Simulation summary

Calculations on SrPtS₃ [No. 62] with r2SCAN shifted to the HSE06 gap yield a refractive index na at 589 nm of 4.49, a refractive index nb at 589 nm of 5.77 and a RI at 589 nm (along c) of 3.78.
Calculations on Ba2Zn4Ge3Bi [P-4m2] with r2SCAN yield an EFG Vzz (Ba) of 3.78 ×10²¹ V/m², a η of the EFG at Ba of 0.40, a Ba NQCC (absolute value) of 21.6 MHz, a highest pure quadrupole resonance frequency of barium of 11.1 MHz, an EFG Vzz (Bi) of -58.0 ×10²¹ V/m² and a η of the EFG at Bi of 0.00.
With r2SCAN, we obtain for K3ScV2O8 [P-3m1] an in-plane electron effective mass m*ab of 1.3 m_0 and an electron m* (∥ c) of 3.6 m_0.
With HSE06, we obtain for Ca₃As₄ [No. 43] a calculated minimum direct band gap of 1.26 eV and a calculated band gap with SOC of 0.97 eV.
Calculations on KNaEuNbO₅ [No. 129] with r2SCAN yield a 3p orbital population per K atom (occupied states) of 6.0, a centre of gravity of the occupied K 3p states with respect to the top of the valence band of -12.93 eV, a 5d orbital population per Eu atom (occupied states) of 1.1, a centre of gravity of the occupied Eu 5d states with respect to the top of the valence band of -2.91 eV, a 4f orbital population per Eu atom (occupied states) of 6.2 and a centre of gravity of the occupied Eu 4f states with respect to the top of the valence band of -0.74 eV.
With HSE06, we obtain for Na2B12H12 [P21/c] a calculated minimum direct band gap of 6.83 eV and a calculated band gap with SOC of 6.76 eV.
Calculations on TbZn2 [Imma] with r2SCAN yield an ωp of 4.16 eV, a vF,rms of 4.81 ×10⁵ m/s, a figure of merit ρ0λ of 14.5 ×10⁻¹⁶ Ω m², a ħω_p,min of 3.73 eV, a largest principal value of ωp of 4.72 eV and a resistivity–mean free path product along the best axis of 12.7 ×10⁻¹⁶ Ω m².
With r2SCAN+rVV10, we obtain for C₃H₈ON₂ [No. 43] an energy offset between the first and second valence bands of 0.00 eV.
With r2SCAN, we obtain for YGaSi [No. 194] a spectral extent of optical hyperbolicity of 0.00 eV and an average interband dielectric loss factor ε″ over the 800–2500 nm band of 40.
Calculations on Co2PtNb4Se12 [C2/m] with r2SCAN+rVV10 yield an E_form of -0.80 eV atom⁻¹.
Calculations on W₂PdPt₃ [No. 25] with r2SCAN yield a nearest-neighbour Pd–Pt distance of 2.69 Å, a closest Pt–Pt contact distance of 2.72 Å and a nearest-neighbour W–Pt distance of 2.75 Å.
Calculations on K2AgH3 [Cmce] with r2SCAN yield a ⟨V_Bader⟩(K) of 22.8 Å3, a ⟨V_Bader⟩(Ag) of 25.9 Å3 and a ⟨V_Bader⟩(H) of 13.3 Å3.